DFT results

## polar orthorhombic hafnium oxide (Pca2$_{1}$), C interstitial migration, path: the lowest for long-range travel along one line, charge -2
r²SCAN results
remark: a rival form or path lies close; not checked against measurements
migration barrier at a hydrostatic volume change of -1.5%: 1.192 eV
migration barrier at a hydrostatic volume change of +1.5%: 1.000 eV
migration barrier at -1% strain under uniaxial stress along [100]: 1.122 eV
migration barrier at +1% strain under uniaxial stress along [100]: 1.071 eV

## HZO (Pc), Ga interstitial migration, an ordered alloy, path: the lowest for long-range travel along one line, charge +1
r²SCAN results
remark: a rival form or path lies close; not checked against measurements
migration barrier at a hydrostatic volume change of -1.5%: 1.839 eV
migration barrier at a hydrostatic volume change of +1.5%: 1.460 eV
migration barrier at -2% biaxial strain in the (001) plane: 2.055 eV
migration barrier at -1% strain under uniaxial stress along [100]: 1.720 eV
migration barrier at +1% strain under uniaxial stress along [100]: 1.583 eV

## C (Fd-3m), O migration by the interstitial mechanism, path: the lowest for long-range travel, charge 0
r²SCAN results
remark: this method missed its lab check
migration barrier at a hydrostatic volume change of -1.5%: 3.040 eV
migration barrier at a hydrostatic volume change of +1.5%: 3.040 eV
migration barrier at -2% biaxial strain in the (001) plane in the most favourable orientation: 2.225 eV
migration barrier at +2% biaxial strain in the (001) plane in the most favourable orientation: 2.659 eV
migration barrier at -1% strain under uniaxial stress along [110] in the most favourable orientation: 3.032 eV
migration barrier at +1% strain under uniaxial stress along [110] in the most favourable orientation: 3.154 eV

## hafnium silicate (I4$_{1}$/amd), P interstitial migration, path: the lowest for long-range travel along one line, charge -1
r²SCAN results
remark: not checked against measurements
migration barrier at a hydrostatic volume change of -1.5%: 0.953 eV
migration barrier at a hydrostatic volume change of +1.5%: 0.987 eV
migration barrier at +2% biaxial strain in the (001) plane: 0.805 eV
migration barrier at -1% strain under uniaxial stress along [100] in the most favourable orientation: 1.064 eV
migration barrier at +1% strain under uniaxial stress along [100] in the most favourable orientation: 0.975 eV

## wurtzite aluminum nitride (P6$_{3}$mc), migration of the Ga$_{Al}$–v$_{Al}$ pair, path: the lowest for long-range travel within one plane, charge -3
r²SCAN results
remark: a rival form or path lies close; not checked against measurements
migration barrier at a hydrostatic volume change of -1.5%: 2.157 eV
migration barrier at a hydrostatic volume change of +1.5%: 2.261 eV
migration barrier at -2% biaxial strain in the (001) plane: 1.993 eV
migration barrier at +2% biaxial strain in the (001) plane: 2.437 eV
migration barrier at -1% strain under uniaxial stress along [100] in the most favourable orientation: 2.063 eV
migration barrier at +1% strain under uniaxial stress along [100] in the most favourable orientation: 2.195 eV

## diamond cubic silicon (Fd-3m), Zr interstitial migration, path: the lowest for long-range travel, charge +1
r²SCAN results
remark: a change of spin could lower the barrier; this method missed its lab check
migration barrier at a hydrostatic volume change of -1.5%: 2.557 eV
migration barrier at a hydrostatic volume change of +1.5%: 2.414 eV
migration barrier at -2% biaxial strain in the (001) plane in the most favourable orientation: 2.546 eV
migration barrier at +2% biaxial strain in the (001) plane in the most favourable orientation: 2.276 eV
migration barrier at -1% strain under uniaxial stress along [110] in the most favourable orientation: 2.438 eV
migration barrier at +1% strain under uniaxial stress along [110] in the most favourable orientation: 2.384 eV

## body-centered cubic molybdenum, migration of the Ge$_{Mo}$–v$_{Mo}$ pair, path: the lowest for long-range travel
GGA-PBEsol results
remark: this method missed its lab check
migration barrier at a hydrostatic volume change of -1.5%: 1.446 eV
migration barrier at a hydrostatic volume change of +1.5%: 1.460 eV
migration barrier at -2% biaxial strain in the (110) plane in the most favourable orientation: 1.335 eV
migration barrier at +2% biaxial strain in the (110) plane in the most favourable orientation: 1.337 eV
migration barrier at -1% strain under uniaxial stress along [100] in the most favourable orientation: 1.433 eV
migration barrier at +1% strain under uniaxial stress along [100] in the most favourable orientation: 1.430 eV

## rutile germanium dioxide, C interstitial migration, path: the lowest for long-range travel along one line, charge +4
r²SCAN results
remark: not checked against measurements
migration barrier at a hydrostatic volume change of -1.5%: 1.294 eV
migration barrier at a hydrostatic volume change of +1.5%: 1.276 eV
migration barrier at -2% biaxial strain in the (001) plane: 0.972 eV
migration barrier at +2% biaxial strain in the (001) plane: 1.585 eV
migration barrier at -1% strain under uniaxial stress along [100] in the most favourable orientation: 1.291 eV
migration barrier at +1% strain under uniaxial stress along [100] in the most favourable orientation: 1.369 eV

## wurtzite zinc oxide, Si interstitial migration, path: the lowest for long-range travel within one plane, charge +4
r²SCAN results
remark: a rival form or path lies close; not checked against measurements
migration barrier at a hydrostatic volume change of -1.5%: 2.710 eV
migration barrier at a hydrostatic volume change of +1.5%: 2.382 eV
migration barrier at -2% biaxial strain in the (001) plane: 2.574 eV
migration barrier at +2% biaxial strain in the (001) plane: 2.415 eV
migration barrier at -1% strain under uniaxial stress along [100] in the most favourable orientation: 2.548 eV
migration barrier at +1% strain under uniaxial stress along [100] in the most favourable orientation: 2.502 eV

## monoclinic zirconia (P2$_{1}$/c), C interstitial migration, path: the lowest for long-range travel along one line, charge +4
r²SCAN results
remark: a rival form or path lies close; not checked against measurements
migration barrier at a hydrostatic volume change of -1.5%: 0.493 eV
migration barrier at a hydrostatic volume change of +1.5%: 0.961 eV
migration barrier at -2% biaxial strain in the (001) plane: 1.072 eV
migration barrier at +2% biaxial strain in the (001) plane: 0.584 eV
migration barrier at -1% strain under uniaxial stress along [100]: 0.532 eV
migration barrier at +1% strain under uniaxial stress along [100]: 0.985 eV

## 4H-SiC (P63mc), Sb migration by the interstitial mechanism, path: the lowest for long-range travel within one plane, charge +3
r²SCAN results
remark: a rival form or path lies close; not checked against measurements
migration barrier at a hydrostatic volume change of -1.5%: 3.972 eV
migration barrier at a hydrostatic volume change of +1.5%: 3.884 eV
migration barrier at -2% biaxial strain in the (001) plane: 4.093 eV
migration barrier at +2% biaxial strain in the (001) plane: 3.666 eV
migration barrier at -1% strain under uniaxial stress along [100] in the most favourable orientation: 3.880 eV
migration barrier at +1% strain under uniaxial stress along [100] in the most favourable orientation: 3.832 eV

## wurtzite gallium nitride, migration of the Fe$_{Ga}$–v$_{Ga}$ pair, path: the lowest for long-range travel within one plane, charge -3
r²SCAN results
remark: a rival form or path lies close; the supercell may bias an open shell's anisotropy; not checked against measurements
migration barrier at a hydrostatic volume change of -1.5%: 1.993 eV
migration barrier at a hydrostatic volume change of +1.5%: 2.096 eV
migration barrier at -2% biaxial strain in the (001) plane: 1.818 eV
migration barrier at +2% biaxial strain in the (001) plane: 2.247 eV
migration barrier at -1% strain under uniaxial stress along [100] in the most favourable orientation: 1.923 eV
migration barrier at +1% strain under uniaxial stress along [100] in the most favourable orientation: 2.037 eV